r2SCAN+rVV10 predicts that the reaction SiH4(g) + Cl* → H* + SiH3Cl(g) (exchange with a surface group; the two bonds swap partners) at a surface Si atom that is rebonded to a step on Cl-covered Si(001)-2×1 with rebonded SB steps (4.73 nm² cell) has a formed H-Si bond length in the final state (FS) of 1.49 Å.